Computed values

* polar orthorhombic hafnium oxide (Pca2$_{1}$), Sr at the Hf position neighboring Al at the Hf position: DFT-HSE06 metastable transition level above valence band (+2/+1) 0.42 eV, metastable transition level below conduction band (+2/+1) 5.66 eV, metastable transition level above valence band (-2/-3) 1.62 eV, metastable transition level below conduction band (-2/-3) 4.46 eV